crystal; symmetry; case; functional; remark; result
Ir; Fm-3m, cubic; cleavage through a sheet of As on Ir sites in the (111) plane, 3.91 As atoms/nm² (1 per 4 primitive in-plane cells), charge-neutral supercell, cleavage plane between atomic layers 2.22 Å apart, As in the crystal prior to cleavage; DFT-r2SCAN; -; "net Bader charge of arsenic 0.48 e; closest As-Ir contact 2.718 Å; dilation normal to the plane of the sheet 0.06 Å"
amorphous In-Zn-O with In:Zn = 1:1; -; "O atom (bonded to 1 In and 2 Zn; 2.87 Å from the defect) at interstitial H (charge +1; as a hydroxyl; nearest metals In at 2.4 Å, Zn at 2.4 Å, In at 2.7 Å, Zn at 2.7 Å and In at 2.7 Å)"; HSE06 on r2SCAN geometries; "such values missed their lab check; a learned potential made the glass; the sign means little, as η is near 1"; ¹⁷O quadrupole coupling C_Q (eQV_zz/h) 4.00 MHz
decomposition of Si3H8* to SiH3SiH2SiH2* + H* over silicon-terminated tetragonal WSi2(112) with preadsorbed fluorine (14.5 atoms/nm²); -; lateral cell area: 1.24 nm²; r2SCAN+rVV10//rev-vdW-DF2; "the same calculation in rev-vdW-DF2 missed its lab check on clean surfaces' barriers; the layer has a lower arrangement that the search missed; the surface itself rearranges; counts from the reactant's rearranged layer; the top may be too high, as its layer is in a higher form than the reactant's; may include a further rebuilding of the surface"; TS energy vs. gas-phase reactant 1.23 eV
hexagonal La2O3; -; N–vacancy defect pair (N_{O}–V_{O}), spin-1/2 complex with charge 0 and roughly Cs symmetry, on one O site with 6 bonds to La averaging 2.73 Å and another with 4 averaging 2.39 Å; DFT-HSE06; -; "summed spin population Σρ(La) 0.74 electrons; summed spin population Σρ(N) 0.03 electrons; summed spin population Σρ(O) 0.23 electrons"
Rh; Fm-3m; Cl-O pair (Cl on Rh's site and interstitial O), 108-site supercell, 2.30 Å apart, sharing no host neighbours, O beside 3 Rh; PBEsol on rescaled r2SCAN geometries; "not checked against measurements; the interaction reaches far, so further shells and periodic images may matter"; pair binding energy (positive when binding is favorable) 1.112 eV
Si0.5Ge0.5(100)-(2×1), with one H on each dimer atom; -; "band of the antisymmetric Hf-N stretch of N bonded to two C and Hf (mixed with the rock of CH3 bonded to C; one mode per cell) at the reacting site after the step Si-H* + Hf(NEtMe)4 → Si-Hf(NEtMe)3* + HNEtMe, 1.2 nm² cell"; r2SCAN+rVV10; "not checked against measurements; one random arrangement of the alloy; the product may have lower forms"; IR intensity per cell from the dynamic dipole normal to the surface 0.1 km/mol
reaction Ni(tmeda)* → Ni* + tmeda* on Si-terminated NiSi2(111) precovered with 15.6 Ni per nm²; -; 1.15 nm² cell, tmeda: tetramethylethylenediamine; RPBE//rev-vdW-DF2; this method puts whole depositions too far uphill; reaction energy with each species adsorbed separately 0.09 eV
amorphous InGaZnO_x (In/Ga/Zn molar ratio 2/1/3); -; "O atom (bonded to 1 In and 3 Zn; 3.19 Å from the defect) at interstitial H (charge +1; as a hydroxyl; nearest metals Zn at 2.2 Å, Zn at 2.4 Å, Zn at 2.4 Å, Zn at 2.5 Å and Zn at 3.2 Å)"; DFT-r2SCAN; "not checked against measurements; a learned potential made the glass; includes a lasting rearrangement of the glass; without the cell's charged background, about 0.2 eV higher per unit of positive charge; with the core hole its sign may differ"; "initial-state contribution to the O 1s binding energy shift from the average over O atoms in the defect-free film 0.23 eV; O 1s binding energy shift in the initial-state approximation, relative to the same atom without the defect 0.11 eV"